Simulation summary

| Compound | Symmetry | Case | Theory | E_rel (reference: P4/mmm ordering, 33% unlike pairs) [meV/atom] |
|---|---|---|---|---|
| tetragonal ordered Ba0.5Sr0.5HfO3 | P4/mmm | ordering with P4/mmm symmetry, 67% of pairs unlike | DFT (PBE) | 1.639 |
| Ba2FeNbO6 | P4/mmm | P4/mmm order with 67% unlike pairs | PET-OMat-S (machine-learned potential) | -12.51 |